Q: What does DFT (r2SCAN) give for Nb$_3$W$_4$ (space group R$\bar{3}$m) (in the unit cell of Ta$_4$Nb$_3$)?
A: The phonon-limited resistivity at 300 K is 7.6 μΩ cm.

Task: estimate the DFT (r2SCAN) result for Ti₄C₂GeSn (space group P-6m2).
Answer: phonon-limited resistivity at 300 K 20.6 μΩ cm

Q: What does DFT (PBEsol) give for Ag3Al5 (space group P-6m2)?
A: The phonon-limited resistivity at 300 K is 10.5 μΩ cm.

Q: What does DFT (PBEsol) give for MoP$_2$Ti (space group P$\bar{3}$m1)?
A: The phonon-limited resistivity at 300 K is 29.7 μΩ cm.